{"compound": "rhombohedral CrB2 (chromium diboride)", "space_group": "R-3m", "observed": "CrB2 (P6/mmm): linear thermal expansion coefficient 10.5 10⁻⁶/K (300 to 1300 K)", "method": "GGA-PBEsol", "mean linear thermal expansion at 300 K in the full quasi-harmonic approximation by PBEsol [10⁻⁶/K]": 5.1, "share of the positive part of the expansion at 300 K that modes with a negative Grüneisen parameter cancel, by PBEsol [%]": 0.00}